{"compound": "monoclinic CuAg2InP2O8", "space_group": "No. 12", "method": "r²SCAN", "remark": "doubtful", "hole mass (harmonic mean over directions) [m_e]": 7.538}
{"compound": "rhombohedral Zn4SSe2Te", "space_group": "No. 160", "method": "GGA-PBEsol", "hole mass (harmonic mean over directions) [m_e]": 0.227, "shear modulus (Hill average) [GPa]": 28.27, "Young's modulus (Hill average) [GPa]": 73.71, "elastic constant C11 [GPa]": 106.5, "elastic constant C12 [GPa]": 42.50}
{"compound": "Ga2Ge2O7", "space_group": "P21/c", "method": "r²SCAN", "remark": "doubtful", "hole mass (harmonic mean over directions) [m_e]": 2.162}
{"compound": "Ba3CaSe4", "space_group": "Cmmm", "method": "HLE17", "hole mass (harmonic mean over directions) [m_e]": 0.634}
{"compound": "monoclinic InGaS2", "space_group": "No. 12", "method": "LDA", "hole mass (harmonic mean over directions) [m_e]": 0.301}
{"compound": "Y6Ga2Se9S3", "space_group": "P1", "method": "GGA-PBEsol", "remark": "doubtful", "hole mass (harmonic mean over directions) [m_e]": 0.494}
{"compound": "orthorhombic ScSCl", "space_group": "No. 59", "system": "sheet, 3-layer-thick film", "method": "TPSS", "hole mass (harmonic mean over directions) [m_e]": 0.455}
{"compound": "orthorhombic Mg2Cd3SeSTe3", "space_group": "No. 20", "method": "r²SCAN", "hole mass (harmonic mean over directions) [m_e]": 0.396, "energy of mixing from Mg2Cd3Se2Te3 and Mg2Cd3S2Te3 in the I-4m2 structure [meV/atom]": 0.401}
{"compound": "rhombohedral Cd3Hg2STe4", "space_group": "No. 160", "method": "r²SCAN", "remark": "doubtful: the gap is so narrow that the bands may be inverted", "hole mass (harmonic mean over directions) [m_e]": 0.069}
{"compound": "monoclinic Hf2S3Se", "space_group": "No. 6", "system": "sheet, 1L nanosheet", "method": "r²SCAN+rVV10", "hole mass (harmonic mean over directions) [m_e]": 0.244}
{"compound": "monoclinic Mg3HfTiMnN6", "space_group": "No. 5", "method": "HSE12", "hole mass (harmonic mean over directions) [m_e]": 0.501, "largest spin moment on one atom [μB]": 3.257}
{"compound": "monoclinic Al3BNP3", "space_group": "No. 8", "method": "r²SCAN", "hole mass (harmonic mean over directions) [m_e]": 0.363}
{"compound": "Ba2SiS4", "space_group": "P21/m", "method": "r²SCAN", "remark": "doubtful", "hole mass (harmonic mean over directions) [m_e]": 0.788}
{"compound": "Ga2TeS", "space_group": "C2/m", "method": "GLLB-SC", "hole mass (harmonic mean over directions) [m_e]": 0.379}
{"compound": "tetragonal Na2AgAsS4", "space_group": "No. 82", "method": "GGA-PBEsol", "remark": "doubtful: two programs disagree under PBEsol", "hole mass (harmonic mean over directions) [m_e]": 2.503}
{"compound": "tetragonal FrLiMgTe2", "space_group": "No. 119", "method": "BEEF-vdW", "hole mass (harmonic mean over directions) [m_e]": 0.696}
{"compound": "tetragonal NaLiMnI4", "space_group": "No. 82", "method": "r²SCAN+rVV10", "hole mass (harmonic mean over directions) [m_e]": 1.220, "largest spin moment on one atom [μB]": 4.548}
{"compound": "monoclinic Sr2Ca6Si3Ge", "space_group": "No. 6", "method": "r²SCAN", "hole mass (harmonic mean over directions) [m_e]": 0.502, "energy of mixing from SrCa3Ge2 and SrCa3Si2 in the Pmc21 structure [meV/atom]": -0.235}
{"compound": "monoclinic MgVI4", "space_group": "No. 10", "method": "LDA", "hole mass (harmonic mean over directions) [m_e]": 2.962, "largest spin moment on one atom [μB]": 2.493}
{"compound": "monoclinic SrCaMg4O6", "space_group": "No. 12", "method": "mBEEF", "hole mass (harmonic mean over directions) [m_e]": 0.976}
{"compound": "Janus SnSSe", "method": "LDA", "remark": "doubtful", "hole mass (harmonic mean over directions) [m_e]": 0.615}
{"compound": "BaAgSbSe3", "space_group": "P21/m", "method": "LDA", "hole mass (harmonic mean over directions) [m_e]": 0.854}
{"compound": "HgMg3Te4", "space_group": "Pmm2", "method": "WC", "hole mass (harmonic mean over directions) [m_e]": 0.567}
{"compound": "monoclinic InGaS3", "space_group": "No. 9", "method": "WC", "hole mass (harmonic mean over directions) [m_e]": 0.599}
{"compound": "tetragonal Al2CS", "space_group": "No. 122", "method": "GGA-PBEsol", "remark": "doubtful", "hole mass (harmonic mean over directions) [m_e]": 0.488}
{"compound": "rhombohedral CsRb2Ag3Sb2", "space_group": "No. 166", "method": "PBEsol+D3", "hole mass (harmonic mean over directions) [m_e]": 0.589}
{"compound": "monoclinic Cs5KH4F2", "space_group": "No. 12", "method": "r²SCAN", "hole mass (harmonic mean over directions) [m_e]": 1.144, "shear modulus (Hill average) [GPa]": 8.37, "Young's modulus (Hill average) [GPa]": 20.75, "energy of mixing from K3H2F and Cs3H2F in the Immm structure [meV/atom]": 12.33, "Poisson's ratio (Hill average)": 0.239, "longitudinal speed of sound in a polycrystal [km/s]": 2.610}
{"compound": "monoclinic GaAlSTe2", "space_group": "No. 9", "method": "MS1", "hole mass (harmonic mean over directions) [m_e]": 0.514}
{"compound": "rhombohedral MgPb3S2Se2", "space_group": "No. 160", "method": "GGA-PBEsol", "remark": "doubtful: the gap is so narrow that the bands may be inverted", "hole mass (harmonic mean over directions) [m_e]": 0.154}
{"compound": "trigonal SrSn2Se3", "space_group": "No. 164", "method": "OFR2", "hole mass (harmonic mean over directions) [m_e]": 0.202}
{"compound": "Cs5CuBi2", "space_group": "R-3m", "method": "rev-vdW-DF2", "hole mass (harmonic mean over directions) [m_e]": 0.869}
{"compound": "orthorhombic zinc germanium nitride", "method": "r²SCAN", "hole mass (harmonic mean over directions) [m_e]": 0.559}